Calculated properties

We ran optB88-vdW//r2SCAN+rVV10 on the reaction C3H9Si* + H2O → C3H10OSi + H* at a full inhibitor layer of (dimethylamino)trimethylsilane (bound by SiMe3(NMe2) + H* → SiC3H9* + C2H7N; 0.7 per nm²) on SiOCH model surface of methylated a-SiO₂ (2.8 Si-CH₃/nm², 1.4 OH/nm²) (surface cell area 1.45 nm²) (remark: r2SCAN+rVV10 missed its lab check on layers' densities and losses; one patch of a glass that a learned potential made; the slab may have a lower form) and found that its activation energy from the adsorbed state is 1.39 eV, its ΔE_TS (vs. separated reactants) is 1.05 eV, its ΔE_rxn (separated reactants → adsorbed products) is -0.46 eV, its ΔE_rxn (separated reactants → separated products) is 0.61 eV and its energy required to desorb the gaseous product is 1.08 eV.

When the etch step (*Ge)(*Si)(*SiF)SiF → the surface without it + SiF2(g) (SiF2 leaving, with its neighbour's F; Ge in place of one of the site's Si neighbours) on F-terminated Si(100)-(2×1), one F per dimer atom (1.18 nm² supercell) is calculated with HSE06-D3(BJ)//r2SCAN+rVV10 (remark: r2SCAN+rVV10 missed its lab check on barriers; a spin crossing wasn't calculated; for the first to leave a perfect terrace; the products lie above the transition state; the saddle covers only part of the step), the reaction barrier is 4.12 eV and the overall barrier height with desorption, max(E_j − E_i) for state j after state i is 4.77 eV.